Q: What does rVV10 give for TaNbCS (Imm2, #44) (remark: doubtful: it includes the strain energy of another functional's geometry)?
A: The formation energy from the elements is -0.7 eV per atom.

Task: estimate the DFT (PBE) result for Li₂BiSbS₄ (P4/mmm, #123) (1 + 1 superlattice).
Answer: formation energy from the elements -0.6 eV per atom

Task: estimate the r2SCAN meta-GGA result for Ba₂TaSnO₆ (P4/mmm, #123) (2 + 2 superlattice) (remark: doubtful: it includes the strain energy of another functional's geometry).
Answer: formation energy from the elements -2.8 eV per atom

Task: estimate the DFT-LDA result for NaLiNb₂O₆ (R3, #146).
Answer: formation energy from the elements -2.9 eV per atom

Q: What does DFT (PBE) give for AuCuPd (P2/m) (1 + 1 superlattice) (remark: doubtful: it includes the strain energy of another functional's geometry)?
A: The formation energy from the elements is 0.0 eV per atom.

Q: What does DFT (PBE) give for ZrTaGe₂Si₂ (C2, #5) (1 + 1 superlattice)?
A: The formation energy from the elements is -0.4 eV per atom.

Q: What does DFT (PBE) give for AlBN₂ (P3m1, #156) (remark: doubtful: it includes the strain energy of another functional's geometry)?
A: The formation energy from the elements is -1.1 eV per atom.

Task: estimate the PET-OMAD-S+D3(BJ) (machine-learned potential) result for Zn₄TeSeS₂ (P4̄m2, #115) (3 + 3 superlattice).
Answer: formation energy from the elements -0.6 eV per atom

Task: estimate the SevenNet-0 (machine-learned potential) result for Ta₃Nb₃As₂P₄ (Imm2, #44) (1 + 1 superlattice).
Answer: formation energy from the elements -0.8 eV per atom

Task: estimate the DFT (PBE) result for SnGeTeSe (Cm, #8) (2 + 2 superlattice).
Answer: formation energy from the elements -0.2 eV per atom

Q: What does MACE-MPA-0 (machine-learned potential) give for InGaPSb (Pmm2, #25)?
A: The formation energy from the elements is -0.2 eV per atom.

Task: estimate the SevenNet-l3i5 (machine-learned potential) result for Sn₂S₂SeTe (Pm, #6) (remark: doubtful: it relaxed to a cell whose proportions differ from the given one's by over 8%).
Answer: formation energy from the elements -0.3 eV per atom

Q: What does DFT (PBEsol) give for FeW (P4/mmm) (3 + 3 superlattice)?
A: The formation energy from the elements is 0.1 eV per atom.

Task: estimate the DFT (PBEsol) result for omeiite (OsAs2) (Pnnm).
Answer: formation energy from the elements -0.2 eV per atom

Task: estimate the DFT-LDA result for Pd₂SnGe (Pmn2₁, #31).
Answer: formation energy from the elements -0.5 eV per atom

Q: What does DFT (PBEsol) give for ZrTiWN₃ (P3m1, #156)?
A: The formation energy from the elements is -1.3 eV per atom.

Task: estimate the DFT (PBEsol) result for Y₃SiGeF (Pmm2, #25) (1 + 1 superlattice).
Answer: formation energy from the elements -1.2 eV per atom

Task: estimate the PBE+D4 result for a two-dimensional crystal of GaS (remark: doubtful: it includes the strain energy of another functional's geometry).
Answer: formation energy from the elements -0.7 eV per atom

Q: What does DFT (PBE) give for Hf₂SiGeO₈ (Cmmm, #65) (2 + 2 superlattice) (remark: doubtful: it includes the strain energy of another functional's geometry)?
A: The formation energy from the elements is -2.7 eV per atom.

Task: estimate the r2SCAN meta-GGA result for cubic perovskite CsGeBr₃.
Answer: formation energy from the elements -1.3 eV per atom

Task: estimate the DFT (PBEsol) result for LaNiC2 (Amm2) (remark: doubtful: it includes the strain energy of another functional's geometry).
Answer: formation energy from the elements -0.3 eV per atom

Q: What does TPSS give for Pb₄C₂SnGe (P3m1, #156) (1 + 1 superlattice) (remark: doubtful: it includes the strain energy of another functional's geometry)?
A: The formation energy from the elements is 0.9 eV per atom.

Q: What does r2SCAN meta-GGA give for AuPd₂ (P3̄m1, #164)?
A: The formation energy from the elements is 0.0 eV per atom.

Experiment gives MoO3 (orthorhombic MoO3 type, Pnma) a formation enthalpy of -180.3 kcal/mol (298 K).
Task: estimate the LAK result for cubic MoO₃.
Answer: formation energy from the elements -2.1 eV per atom